Relaxed structures from a DFT study of an adlayer of atomic Si on Ir(100)

They can include metastable forms and reference structures, such as a clean host or a free molecule. Learned potentials proposed many of the starting structures, and made any amorphous part.

A slab (Ir80Si16), relaxed in rev-vdW-DF2 with the first 48 atoms held:
96
Lattice="10.9144 0 0 0 10.9144 0 0 0 25" pbc="T T F"
Ir 0 0 6
Ir 2.729 0 6
Ir 5.457 0 6
Ir 8.186 0 6
Ir 0 2.729 6
Ir 2.729 2.729 6
Ir 5.457 2.729 6
Ir 8.186 2.729 6
Ir 0 5.457 6
Ir 2.729 5.457 6
Ir 5.457 5.457 6
Ir 8.186 5.457 6
Ir 0 8.186 6
Ir 2.729 8.186 6
Ir 5.457 8.186 6
Ir 8.186 8.186 6
Ir 1.364 1.364 7.929
Ir 4.093 1.364 7.929
Ir 6.822 1.364 7.929
Ir 9.55 1.364 7.929
Ir 1.364 4.093 7.929
Ir 4.093 4.093 7.929
Ir 6.822 4.093 7.929
Ir 9.55 4.093 7.929
Ir 1.364 6.822 7.929
Ir 4.093 6.822 7.929
Ir 6.822 6.822 7.929
Ir 9.55 6.822 7.929
Ir 1.364 9.55 7.929
Ir 4.093 9.55 7.929
Ir 6.822 9.55 7.929
Ir 9.55 9.55 7.929
Ir 0 0 9.859
Ir 2.729 0 9.859
Ir 5.457 0 9.859
Ir 8.186 0 9.859
Ir 0 2.729 9.859
Ir 2.729 2.729 9.859
Ir 5.457 2.729 9.859
Ir 8.186 2.729 9.859
Ir 0 5.457 9.859
Ir 2.729 5.457 9.859
Ir 5.457 5.457 9.859
Ir 8.186 5.457 9.859
Ir 0 8.186 9.859
Ir 2.729 8.186 9.859
Ir 5.457 8.186 9.859
Ir 8.186 8.186 9.859
Ir 9.564 1.334 11.758
Ir 1.365 1.387 11.775
Ir 4.091 1.375 11.785
Ir 6.832 1.361 11.786
Ir 1.368 4.089 11.777
Ir 4.085 4.091 11.803
Ir 6.802 4.119 11.768
Ir 9.543 4.09 11.78
Ir 1.383 6.78 11.764
Ir 4.088 6.828 11.79
Ir 6.824 6.826 11.788
Ir 9.531 6.812 11.754
Ir 1.382 9.559 11.752
Ir 4.116 9.557 11.782
Ir 6.828 9.552 11.768
Ir 9.511 9.567 11.754
Ir 10.911 8.178 13.534
Ir 8.19 2.717 13.556
Ir 0.043 10.856 13.658
Ir 2.74 0.032 13.762
Ir 5.513 0.025 13.75
Ir 10.846 2.681 13.848
Ir 5.419 5.494 13.769
Ir 10.873 5.465 13.753
Ir 2.685 8.216 13.793
Ir 2.71 2.744 13.86
Ir 5.527 2.773 13.855
Ir 8.149 5.366 13.887
Ir 5.472 8.231 13.87
Ir 8.229 8.201 13.881
Ir 8.306 0.073 14.006
Ir 2.642 5.468 14.006
Si 1.238 1.19 15.282
Si 4.25 1.33 15.28
Si 1.145 4.088 15.337
Si 6.851 6.739 15.312
Si 9.545 6.727 15.284
Si 4.033 6.829 15.32
Si 1.216 7.097 15.308
Si 9.851 9.479 15.301
Si 3.931 9.617 15.3
Si 6.884 9.716 15.309
Si 4.203 4.123 15.354
Si 9.209 1.776 15.516
Si 7.179 3.711 15.496
Si 2.696 2.656 16.586
Si 5.472 8.248 16.627
Si 10.594 7.864 17.118

A slab (Ir80Si16), relaxed in rev-vdW-DF2 with the first 48 atoms held:
96
Lattice="10.9144 0 0 0 10.9144 0 0 0 25" pbc="T T F"
Ir 0 0 6
Ir 2.729 0 6
Ir 5.457 0 6
Ir 8.186 0 6
Ir 0 2.729 6
Ir 2.729 2.729 6
Ir 5.457 2.729 6
Ir 8.186 2.729 6
Ir 0 5.457 6
Ir 2.729 5.457 6
Ir 5.457 5.457 6
Ir 8.186 5.457 6
Ir 0 8.186 6
Ir 2.729 8.186 6
Ir 5.457 8.186 6
Ir 8.186 8.186 6
Ir 1.364 1.364 7.929
Ir 4.093 1.364 7.929
Ir 6.822 1.364 7.929
Ir 9.55 1.364 7.929
Ir 1.364 4.093 7.929
Ir 4.093 4.093 7.929
Ir 6.822 4.093 7.929
Ir 9.55 4.093 7.929
Ir 1.364 6.822 7.929
Ir 4.093 6.822 7.929
Ir 6.822 6.822 7.929
Ir 9.55 6.822 7.929
Ir 1.364 9.55 7.929
Ir 4.093 9.55 7.929
Ir 6.822 9.55 7.929
Ir 9.55 9.55 7.929
Ir 0 0 9.859
Ir 2.729 0 9.859
Ir 5.457 0 9.859
Ir 8.186 0 9.859
Ir 0 2.729 9.859
Ir 2.729 2.729 9.859
Ir 5.457 2.729 9.859
Ir 8.186 2.729 9.859
Ir 0 5.457 9.859
Ir 2.729 5.457 9.859
Ir 5.457 5.457 9.859
Ir 8.186 5.457 9.859
Ir 0 8.186 9.859
Ir 2.729 8.186 9.859
Ir 5.457 8.186 9.859
Ir 8.186 8.186 9.859
Ir 1.385 1.343 11.773
Ir 4.072 1.343 11.773
Ir 6.843 1.343 11.773
Ir 9.529 1.343 11.773
Ir 1.385 4.114 11.773
Ir 4.072 4.114 11.773
Ir 6.843 4.114 11.773
Ir 9.529 4.114 11.773
Ir 1.385 6.801 11.773
Ir 4.072 6.8 11.773
Ir 6.843 6.801 11.773
Ir 9.529 6.801 11.773
Ir 1.386 9.571 11.773
Ir 4.072 9.571 11.773
Ir 6.842 9.571 11.773
Ir 9.529 9.571 11.773
Ir 0 2.729 13.582
Ir 5.458 2.729 13.581
Ir -0.001 8.186 13.58
Ir 5.457 8.186 13.582
Ir 0 0 13.749
Ir 5.458 0 13.749
Ir 2.729 2.729 13.749
Ir 8.186 2.728 13.749
Ir 0 5.457 13.749
Ir 5.458 5.457 13.75
Ir 2.728 8.186 13.749
Ir 8.185 8.186 13.749
Ir 2.729 0 14.397
Ir 8.187 0 14.402
Ir 2.729 5.458 14.394
Ir 8.187 5.457 14.399
Si 1.214 1.516 15.488
Si 4.244 1.516 15.486
Si 6.669 1.517 15.487
Si 9.703 1.517 15.487
Si 1.214 3.942 15.486
Si 4.244 3.942 15.485
Si 6.67 3.941 15.487
Si 9.702 3.941 15.488
Si 1.213 6.974 15.487
Si 4.243 6.973 15.488
Si 6.669 6.973 15.486
Si 9.703 6.974 15.486
Si 1.212 9.398 15.486
Si 4.244 9.399 15.487
Si 6.669 9.398 15.487
Si 9.704 9.398 15.487

A slab (Ir80Si16), relaxed in rev-vdW-DF2 with the first 48 atoms held:
96
Lattice="10.9144 0 0 0 10.9144 0 0 0 25" pbc="T T F"
Ir 0 0 6
Ir 2.729 0 6
Ir 5.457 0 6
Ir 8.186 0 6
Ir 0 2.729 6
Ir 2.729 2.729 6
Ir 5.457 2.729 6
Ir 8.186 2.729 6
Ir 0 5.457 6
Ir 2.729 5.457 6
Ir 5.457 5.457 6
Ir 8.186 5.457 6
Ir 0 8.186 6
Ir 2.729 8.186 6
Ir 5.457 8.186 6
Ir 8.186 8.186 6
Ir 1.364 1.364 7.929
Ir 4.093 1.364 7.929
Ir 6.822 1.364 7.929
Ir 9.55 1.364 7.929
Ir 1.364 4.093 7.929
Ir 4.093 4.093 7.929
Ir 6.822 4.093 7.929
Ir 9.55 4.093 7.929
Ir 1.364 6.822 7.929
Ir 4.093 6.822 7.929
Ir 6.822 6.822 7.929
Ir 9.55 6.822 7.929
Ir 1.364 9.55 7.929
Ir 4.093 9.55 7.929
Ir 6.822 9.55 7.929
Ir 9.55 9.55 7.929
Ir 0 0 9.859
Ir 2.729 0 9.859
Ir 5.457 0 9.859
Ir 8.186 0 9.859
Ir 0 2.729 9.859
Ir 2.729 2.729 9.859
Ir 5.457 2.729 9.859
Ir 8.186 2.729 9.859
Ir 0 5.457 9.859
Ir 2.729 5.457 9.859
Ir 5.457 5.457 9.859
Ir 8.186 5.457 9.859
Ir 0 8.186 9.859
Ir 2.729 8.186 9.859
Ir 5.457 8.186 9.859
Ir 8.186 8.186 9.859
Ir 1.367 1.358 11.737
Ir 1.364 6.824 11.74
Ir 4.081 1.364 11.775
Ir 6.822 1.367 11.772
Ir 9.57 1.362 11.771
Ir 1.369 4.093 11.761
Ir 4.115 4.093 11.77
Ir 6.825 4.117 11.784
Ir 9.53 4.099 11.766
Ir 4.099 6.825 11.808
Ir 6.82 6.819 11.796
Ir 9.547 6.824 11.811
Ir 6.815 9.523 11.787
Ir 1.361 9.552 11.765
Ir 4.103 9.551 11.773
Ir 9.53 9.553 11.774
Ir 8.181 0.025 13.649
Ir 0.021 2.731 13.664
Ir 5.47 2.724 13.742
Ir 2.704 5.455 13.681
Ir 0.025 8.209 13.662
Ir 2.68 0.007 13.767
Ir 2.706 2.732 13.775
Ir 8.215 2.695 13.764
Ir 0.025 5.479 13.77
Ir 2.698 8.167 13.766
Ir 5.479 10.911 13.777
Ir 10.873 10.898 13.813
Ir 8.199 5.445 13.87
Ir 5.471 8.195 13.879
Ir 5.456 5.454 14.012
Ir 8.241 8.223 14.002
Si 4.215 1.336 15.226
Si 1.275 1.394 15.221
Si 9.737 3.993 15.243
Si 3.927 9.589 15.239
Si 6.827 3.863 15.336
Si 3.923 4.124 15.268
Si 1.363 6.822 15.338
Si 3.932 6.794 15.414
Si 6.856 6.839 15.411
Si 9.733 6.883 15.416
Si 6.925 9.779 15.35
Si 9.35 1.266 15.459
Si 9.797 9.519 15.503
Si 2.867 2.506 16.741
Si 8.309 5.279 16.667
Si 5.382 8.376 16.675

A slab (Ir80Si20), relaxed in rev-vdW-DF2 with the first 48 atoms held:
100
Lattice="10.9144 0 0 0 10.9144 0 0 0 25" pbc="T T F"
Ir 0 0 6
Ir 2.729 0 6
Ir 5.457 0 6
Ir 8.186 0 6
Ir 0 2.729 6
Ir 2.729 2.729 6
Ir 5.457 2.729 6
Ir 8.186 2.729 6
Ir 0 5.457 6
Ir 2.729 5.457 6
Ir 5.457 5.457 6
Ir 8.186 5.457 6
Ir 0 8.186 6
Ir 2.729 8.186 6
Ir 5.457 8.186 6
Ir 8.186 8.186 6
Ir 1.364 1.364 7.929
Ir 4.093 1.364 7.929
Ir 6.822 1.364 7.929
Ir 9.55 1.364 7.929
Ir 1.364 4.093 7.929
Ir 4.093 4.093 7.929
Ir 6.822 4.093 7.929
Ir 9.55 4.093 7.929
Ir 1.364 6.822 7.929
Ir 4.093 6.822 7.929
Ir 6.822 6.822 7.929
Ir 9.55 6.822 7.929
Ir 1.364 9.55 7.929
Ir 4.093 9.55 7.929
Ir 6.822 9.55 7.929
Ir 9.55 9.55 7.929
Ir 0 0 9.859
Ir 2.729 0 9.859
Ir 5.457 0 9.859
Ir 8.186 0 9.859
Ir 0 2.729 9.859
Ir 2.729 2.729 9.859
Ir 5.457 2.729 9.859
Ir 8.186 2.729 9.859
Ir 0 5.457 9.859
Ir 2.729 5.457 9.859
Ir 5.457 5.457 9.859
Ir 8.186 5.457 9.859
Ir 0 8.186 9.859
Ir 2.729 8.186 9.859
Ir 5.457 8.186 9.859
Ir 8.186 8.186 9.859
Ir 1.349 1.38 11.766
Ir 4.108 1.38 11.766
Ir 6.806 1.38 11.766
Ir 9.565 1.38 11.766
Ir 1.349 4.078 11.766
Ir 4.108 4.078 11.766
Ir 6.806 4.078 11.767
Ir 9.565 4.078 11.766
Ir 1.349 6.837 11.766
Ir 4.108 6.837 11.766
Ir 6.806 6.837 11.766
Ir 9.565 6.837 11.766
Ir 1.349 9.535 11.766
Ir 4.108 9.535 11.766
Ir 6.806 9.535 11.766
Ir 9.565 9.535 11.766
Ir 2.729 0 13.598
Ir 8.186 0 13.597
Ir 2.729 5.457 13.599
Ir 8.186 5.457 13.598
Ir 0 0 13.892
Ir 5.458 0 13.892
Ir 0 2.728 13.922
Ir 2.729 2.729 13.892
Ir 5.457 2.729 13.922
Ir 8.186 2.728 13.893
Ir 0 5.457 13.893
Ir 5.457 5.457 13.893
Ir 0 8.186 13.921
Ir 2.729 8.186 13.893
Ir 5.457 8.186 13.921
Ir 8.186 8.186 13.893
Si 1.444 1.284 15.405
Si 4.012 1.283 15.405
Si 6.903 1.283 15.407
Si 9.47 1.283 15.406
Si 1.444 4.172 15.405
Si 4.012 4.173 15.405
Si 6.902 4.173 15.407
Si 9.47 4.173 15.406
Si 1.444 6.742 15.405
Si 4.013 6.742 15.405
Si 6.902 6.741 15.406
Si 9.47 6.742 15.406
Si 1.444 9.63 15.404
Si 4.013 9.63 15.405
Si 6.902 9.631 15.406
Si 9.47 9.631 15.406
Si 0 2.729 16.778
Si 5.456 2.729 16.777
Si 0.001 8.186 16.777
Si 5.458 8.186 16.778

A slab (Ir80Si20), relaxed in rev-vdW-DF2 with the first 48 atoms held:
100
Lattice="10.9144 0 0 0 10.9144 0 0 0 25" pbc="T T F"
Ir 0 0 6
Ir 2.729 0 6
Ir 5.457 0 6
Ir 8.186 0 6
Ir 0 2.729 6
Ir 2.729 2.729 6
Ir 5.457 2.729 6
Ir 8.186 2.729 6
Ir 0 5.457 6
Ir 2.729 5.457 6
Ir 5.457 5.457 6
Ir 8.186 5.457 6
Ir 0 8.186 6
Ir 2.729 8.186 6
Ir 5.457 8.186 6
Ir 8.186 8.186 6
Ir 1.364 1.364 7.929
Ir 4.093 1.364 7.929
Ir 6.822 1.364 7.929
Ir 9.55 1.364 7.929
Ir 1.364 4.093 7.929
Ir 4.093 4.093 7.929
Ir 6.822 4.093 7.929
Ir 9.55 4.093 7.929
Ir 1.364 6.822 7.929
Ir 4.093 6.822 7.929
Ir 6.822 6.822 7.929
Ir 9.55 6.822 7.929
Ir 1.364 9.55 7.929
Ir 4.093 9.55 7.929
Ir 6.822 9.55 7.929
Ir 9.55 9.55 7.929
Ir 0 0 9.859
Ir 2.729 0 9.859
Ir 5.457 0 9.859
Ir 8.186 0 9.859
Ir 0 2.729 9.859
Ir 2.729 2.729 9.859
Ir 5.457 2.729 9.859
Ir 8.186 2.729 9.859
Ir 0 5.457 9.859
Ir 2.729 5.457 9.859
Ir 5.457 5.457 9.859
Ir 8.186 5.457 9.859
Ir 0 8.186 9.859
Ir 2.729 8.186 9.859
Ir 5.457 8.186 9.859
Ir 8.186 8.186 9.859
Ir 6.811 1.36 11.747
Ir 6.811 4.097 11.747
Ir 1.349 1.356 11.764
Ir 4.1 1.353 11.756
Ir 9.567 1.371 11.754
Ir 1.349 4.101 11.764
Ir 4.1 4.105 11.756
Ir 9.567 4.087 11.754
Ir 1.357 6.825 11.779
Ir 4.101 6.824 11.779
Ir 6.805 6.831 11.768
Ir 9.567 6.832 11.768
Ir 1.357 9.546 11.779
Ir 4.101 9.548 11.779
Ir 6.805 9.54 11.768
Ir 9.567 9.54 11.768
Ir 8.19 0.006 13.612
Ir 8.19 5.451 13.612
Ir 2.719 2.729 13.687
Ir 5.462 2.729 13.712
Ir 2.742 0.033 13.811
Ir 8.155 2.729 13.758
Ir 2.742 5.424 13.811
Ir 2.733 8.186 13.845
Ir 10.889 0.011 13.932
Ir 10.897 2.729 13.878
Ir 10.889 5.446 13.932
Ir 5.485 8.186 13.884
Ir 8.194 8.186 13.861
Ir 10.906 8.186 13.898
Ir 5.524 0.029 13.981
Ir 5.524 5.429 13.981
Si 4.103 1.441 15.316
Si 4.103 4.016 15.316
Si 9.391 1.333 15.358
Si 1.408 1.394 15.401
Si 1.408 4.063 15.401
Si 9.391 4.124 15.358
Si 6.958 6.738 15.425
Si 9.45 6.745 15.421
Si 1.412 6.777 15.361
Si 4.062 6.789 15.352
Si 1.412 9.594 15.361
Si 4.062 9.583 15.352
Si 6.958 9.634 15.425
Si 9.45 9.627 15.421
Si 6.849 1.459 15.551
Si 6.849 3.999 15.551
Si 0.034 8.186 16.785
Si 5.456 8.186 16.76
Si 10.688 2.729 16.871
Si 3.1 2.729 17.13

A slab (Ir80Si20), relaxed in rev-vdW-DF2 with the first 48 atoms held:
100
Lattice="10.9144 0 0 0 10.9144 0 0 0 25" pbc="T T F"
Ir 0 0 6
Ir 2.729 0 6
Ir 5.457 0 6
Ir 8.186 0 6
Ir 0 2.729 6
Ir 2.729 2.729 6
Ir 5.457 2.729 6
Ir 8.186 2.729 6
Ir 0 5.457 6
Ir 2.729 5.457 6
Ir 5.457 5.457 6
Ir 8.186 5.457 6
Ir 0 8.186 6
Ir 2.729 8.186 6
Ir 5.457 8.186 6
Ir 8.186 8.186 6
Ir 1.364 1.364 7.929
Ir 4.093 1.364 7.929
Ir 6.822 1.364 7.929
Ir 9.55 1.364 7.929
Ir 1.364 4.093 7.929
Ir 4.093 4.093 7.929
Ir 6.822 4.093 7.929
Ir 9.55 4.093 7.929
Ir 1.364 6.822 7.929
Ir 4.093 6.822 7.929
Ir 6.822 6.822 7.929
Ir 9.55 6.822 7.929
Ir 1.364 9.55 7.929
Ir 4.093 9.55 7.929
Ir 6.822 9.55 7.929
Ir 9.55 9.55 7.929
Ir 0 0 9.859
Ir 2.729 0 9.859
Ir 5.457 0 9.859
Ir 8.186 0 9.859
Ir 0 2.729 9.859
Ir 2.729 2.729 9.859
Ir 5.457 2.729 9.859
Ir 8.186 2.729 9.859
Ir 0 5.457 9.859
Ir 2.729 5.457 9.859
Ir 5.457 5.457 9.859
Ir 8.186 5.457 9.859
Ir 0 8.186 9.859
Ir 2.729 8.186 9.859
Ir 5.457 8.186 9.859
Ir 8.186 8.186 9.859
Ir 1.364 1.364 11.772
Ir 4.083 1.354 11.768
Ir 6.822 1.364 11.767
Ir 9.56 1.374 11.768
Ir 1.355 4.083 11.768
Ir 4.093 4.093 11.767
Ir 6.832 4.103 11.768
Ir 9.55 4.093 11.772
Ir 1.365 6.822 11.767
Ir 4.103 6.831 11.769
Ir 6.822 6.822 11.772
Ir 9.54 6.812 11.768
Ir 6.812 9.54 11.768
Ir 1.374 9.56 11.769
Ir 4.093 9.55 11.772
Ir 9.55 9.55 11.767
Ir 8.186 0 13.617
Ir 5.457 2.729 13.619
Ir 2.728 5.457 13.62
Ir 0 8.186 13.618
Ir 2.728 0 13.796
Ir 0 2.728 13.794
Ir 8.186 5.457 13.796
Ir 5.457 8.186 13.796
Ir 5.494 0.036 13.925
Ir 8.149 2.692 13.926
Ir 2.765 2.765 13.924
Ir 5.421 5.42 13.925
Ir 0.036 5.494 13.925
Ir 2.692 8.149 13.925
Ir 8.223 8.223 13.925
Ir 10.878 10.878 13.926
Si 1.364 1.365 15.313
Si 9.55 4.093 15.313
Si 6.822 6.821 15.314
Si 4.093 9.55 15.313
Si 9.429 1.243 15.431
Si 4.215 1.486 15.43
Si 6.7 3.971 15.431
Si 1.486 4.214 15.43
Si 3.971 6.7 15.43
Si 9.672 6.943 15.43
Si 1.242 9.427 15.431
Si 6.944 9.673 15.431
Si 6.823 1.363 15.62
Si 4.094 4.092 15.62
Si 1.364 6.822 15.62
Si 9.55 9.551 15.62
Si 2.729 0.001 16.763
Si 0.001 2.73 16.765
Si 8.186 5.457 16.764
Si 5.456 8.185 16.763

A slab (Ir80Si20), relaxed in rev-vdW-DF2 with the first 48 atoms held:
100
Lattice="10.9144 0 0 0 10.9144 0 0 0 25" pbc="T T F"
Ir 0 0 6
Ir 2.729 0 6
Ir 5.457 0 6
Ir 8.186 0 6
Ir 0 2.729 6
Ir 2.729 2.729 6
Ir 5.457 2.729 6
Ir 8.186 2.729 6
Ir 0 5.457 6
Ir 2.729 5.457 6
Ir 5.457 5.457 6
Ir 8.186 5.457 6
Ir 0 8.186 6
Ir 2.729 8.186 6
Ir 5.457 8.186 6
Ir 8.186 8.186 6
Ir 1.364 1.364 7.929
Ir 4.093 1.364 7.929
Ir 6.822 1.364 7.929
Ir 9.55 1.364 7.929
Ir 1.364 4.093 7.929
Ir 4.093 4.093 7.929
Ir 6.822 4.093 7.929
Ir 9.55 4.093 7.929
Ir 1.364 6.822 7.929
Ir 4.093 6.822 7.929
Ir 6.822 6.822 7.929
Ir 9.55 6.822 7.929
Ir 1.364 9.55 7.929
Ir 4.093 9.55 7.929
Ir 6.822 9.55 7.929
Ir 9.55 9.55 7.929
Ir 0 0 9.859
Ir 2.729 0 9.859
Ir 5.457 0 9.859
Ir 8.186 0 9.859
Ir 0 2.729 9.859
Ir 2.729 2.729 9.859
Ir 5.457 2.729 9.859
Ir 8.186 2.729 9.859
Ir 0 5.457 9.859
Ir 2.729 5.457 9.859
Ir 5.457 5.457 9.859
Ir 8.186 5.457 9.859
Ir 0 8.186 9.859
Ir 2.729 8.186 9.859
Ir 5.457 8.186 9.859
Ir 8.186 8.186 9.859
Ir 1.355 4.106 11.75
Ir 4.102 1.348 11.76
Ir 1.37 1.359 11.753
Ir 6.822 1.357 11.776
Ir 9.542 1.363 11.765
Ir 4.095 4.092 11.754
Ir 6.828 4.097 11.767
Ir 9.549 4.104 11.767
Ir 1.367 6.811 11.753
Ir 4.09 6.826 11.764
Ir 6.828 6.824 11.771
Ir 9.538 6.806 11.769
Ir 1.376 9.557 11.757
Ir 4.095 9.554 11.772
Ir 6.822 9.555 11.781
Ir 9.537 9.554 11.763
Ir 2.727 2.726 13.642
Ir 10.912 0.01 13.727
Ir 5.453 5.464 13.724
Ir 0.005 8.181 13.673
Ir 0.016 2.704 13.766
Ir 5.415 2.737 13.846
Ir 8.201 2.746 13.781
Ir 2.774 5.435 13.816
Ir 2.706 8.168 13.818
Ir 5.43 8.184 13.829
Ir 2.697 0.036 13.942
Ir 5.442 0.017 13.866
Ir 8.211 0.034 13.92
Ir 0.025 5.458 13.888
Ir 8.214 5.453 13.928
Ir 8.214 8.169 13.891
Si 1.473 3.969 15.301
Si 6.732 4.079 15.311
Si 6.709 6.822 15.328
Si 1.293 9.535 15.313
Si 4.034 9.488 15.347
Si 6.85 9.518 15.332
Si 9.619 9.579 15.314
Si 6.877 1.448 15.353
Si 3.975 1.5 15.388
Si 9.61 3.992 15.388
Si 1.43 6.814 15.372
Si 9.639 6.898 15.433
Si 1.277 1.37 15.55
Si 9.618 1.399 15.546
Si 4.093 4.144 15.545
Si 4.083 6.767 15.549
Si 5.441 0.015 16.701
Si 0.299 5.243 16.945
Si 7.939 5.454 16.856
Si 10.871 8.568 17.124

A slab (Ir80Si21), relaxed in rev-vdW-DF2 with the first 48 atoms held:
101
Lattice="10.9144 0 0 0 10.9144 0 0 0 25" pbc="T T F"
Ir 0 0 6
Ir 2.729 0 6
Ir 5.457 0 6
Ir 8.186 0 6
Ir 0 2.729 6
Ir 2.729 2.729 6
Ir 5.457 2.729 6
Ir 8.186 2.729 6
Ir 0 5.457 6
Ir 2.729 5.457 6
Ir 5.457 5.457 6
Ir 8.186 5.457 6
Ir 0 8.186 6
Ir 2.729 8.186 6
Ir 5.457 8.186 6
Ir 8.186 8.186 6
Ir 1.364 1.364 7.929
Ir 4.093 1.364 7.929
Ir 6.822 1.364 7.929
Ir 9.55 1.364 7.929
Ir 1.364 4.093 7.929
Ir 4.093 4.093 7.929
Ir 6.822 4.093 7.929
Ir 9.55 4.093 7.929
Ir 1.364 6.822 7.929
Ir 4.093 6.822 7.929
Ir 6.822 6.822 7.929
Ir 9.55 6.822 7.929
Ir 1.364 9.55 7.929
Ir 4.093 9.55 7.929
Ir 6.822 9.55 7.929
Ir 9.55 9.55 7.929
Ir 0 0 9.859
Ir 2.729 0 9.859
Ir 5.457 0 9.859
Ir 8.186 0 9.859
Ir 0 2.729 9.859
Ir 2.729 2.729 9.859
Ir 5.457 2.729 9.859
Ir 8.186 2.729 9.859
Ir 0 5.457 9.859
Ir 2.729 5.457 9.859
Ir 5.457 5.457 9.859
Ir 8.186 5.457 9.859
Ir 0 8.186 9.859
Ir 2.729 8.186 9.859
Ir 5.457 8.186 9.859
Ir 8.186 8.186 9.859
Ir 1.384 1.355 11.755
Ir 4.081 1.351 11.781
Ir 6.833 1.351 11.781
Ir 9.53 1.355 11.755
Ir 1.384 4.101 11.755
Ir 4.081 4.105 11.781
Ir 6.833 4.105 11.781
Ir 9.53 4.101 11.755
Ir 1.369 6.818 11.756
Ir 4.098 6.81 11.771
Ir 6.817 6.81 11.771
Ir 9.545 6.818 11.756
Ir 1.369 9.552 11.755
Ir 4.098 9.56 11.771
Ir 6.817 9.56 11.771
Ir 9.545 9.552 11.755
Ir 0 2.727 13.644
Ir 5.457 2.728 13.631
Ir 2.73 8.184 13.644
Ir 8.185 8.184 13.645
Ir 0 0.003 13.691
Ir 0 5.45 13.688
Ir 5.457 0.019 13.9
Ir 5.457 5.436 13.895
Ir 0 8.183 13.872
Ir 5.457 8.184 13.866
Ir 2.727 2.728 13.955
Ir 8.188 2.728 13.955
Ir 2.704 5.489 13.993
Ir 8.21 5.489 13.993
Ir 2.705 10.882 13.984
Ir 8.209 10.882 13.985
Si 1.268 1.36 15.34
Si 9.647 1.36 15.34
Si 1.266 4.093 15.341
Si 9.648 4.093 15.341
Si 4.148 1.405 15.427
Si 6.767 1.405 15.427
Si 4.149 4.053 15.425
Si 6.765 4.053 15.425
Si 4.063 6.88 15.413
Si 6.852 6.88 15.413
Si 1.337 9.504 15.446
Si 4.06 9.491 15.407
Si 6.855 9.491 15.407
Si 9.578 9.504 15.446
Si 1.332 6.864 15.455
Si 9.583 6.864 15.455
Si 5.457 2.733 17.204
Si 2.792 8.194 17.173
Si 8.122 8.194 17.173
Si 0.001 1.458 17.363
Si 10.913 3.991 17.363

A slab (Ir80Si21), relaxed in rev-vdW-DF2 with the first 48 atoms held:
101
Lattice="10.9144 0 0 0 10.9144 0 0 0 25" pbc="T T F"
Ir 0 0 6
Ir 2.729 0 6
Ir 5.457 0 6
Ir 8.186 0 6
Ir 0 2.729 6
Ir 2.729 2.729 6
Ir 5.457 2.729 6
Ir 8.186 2.729 6
Ir 0 5.457 6
Ir 2.729 5.457 6
Ir 5.457 5.457 6
Ir 8.186 5.457 6
Ir 0 8.186 6
Ir 2.729 8.186 6
Ir 5.457 8.186 6
Ir 8.186 8.186 6
Ir 1.364 1.364 7.929
Ir 4.093 1.364 7.929
Ir 6.822 1.364 7.929
Ir 9.55 1.364 7.929
Ir 1.364 4.093 7.929
Ir 4.093 4.093 7.929
Ir 6.822 4.093 7.929
Ir 9.55 4.093 7.929
Ir 1.364 6.822 7.929
Ir 4.093 6.822 7.929
Ir 6.822 6.822 7.929
Ir 9.55 6.822 7.929
Ir 1.364 9.55 7.929
Ir 4.093 9.55 7.929
Ir 6.822 9.55 7.929
Ir 9.55 9.55 7.929
Ir 0 0 9.859
Ir 2.729 0 9.859
Ir 5.457 0 9.859
Ir 8.186 0 9.859
Ir 0 2.729 9.859
Ir 2.729 2.729 9.859
Ir 5.457 2.729 9.859
Ir 8.186 2.729 9.859
Ir 0 5.457 9.859
Ir 2.729 5.457 9.859
Ir 5.457 5.457 9.859
Ir 8.186 5.457 9.859
Ir 0 8.186 9.859
Ir 2.729 8.186 9.859
Ir 5.457 8.186 9.859
Ir 8.186 8.186 9.859
Ir 9.555 4.097 11.747
Ir 1.365 1.356 11.769
Ir 4.089 1.354 11.769
Ir 6.82 1.363 11.759
Ir 9.559 1.36 11.759
Ir 1.361 4.092 11.752
Ir 4.097 4.096 11.769
Ir 6.818 4.102 11.759
Ir 1.368 6.825 11.771
Ir 4.103 6.823 11.775
Ir 6.814 6.822 11.769
Ir 9.549 6.818 11.752
Ir 4.091 9.548 11.781
Ir 6.812 9.546 11.768
Ir 1.366 9.56 11.775
Ir 9.553 9.554 11.769
Ir 8.179 0.005 13.713
Ir 5.462 2.721 13.712
Ir 10.913 2.74 13.73
Ir 2.737 5.451 13.659
Ir 8.196 5.457 13.728
Ir 10.908 8.195 13.66
Ir 2.735 2.743 13.837
Ir 8.204 2.748 13.807
Ir 5.455 8.15 13.825
Ir 8.201 8.193 13.837
Ir 2.693 10.912 13.826
Ir 0.033 5.491 13.898
Ir 2.693 8.15 13.912
Ir 5.435 10.891 13.911
Ir 5.442 5.413 13.98
Ir 10.871 10.901 13.98
Si 6.812 1.353 15.275
Si 4.066 9.523 15.349
Si 1.319 1.434 15.365
Si 9.477 1.376 15.406
Si 4.122 1.463 15.38
Si 6.833 4.02 15.407
Si 9.593 4.138 15.365
Si 1.468 4.161 15.356
Si 3.975 6.707 15.441
Si 6.891 6.776 15.364
Si 9.617 6.923 15.356
Si 1.249 9.432 15.441
Si 6.921 9.578 15.38
Si 4.087 4.045 15.591
Si 1.382 6.84 15.601
Si 9.502 9.546 15.59
Si 2.705 0.02 16.786
Si 5.478 8.161 16.786
Si 0.158 2.928 16.977
Si 8.385 5.615 16.98
Si 7.855 2.397 17.136
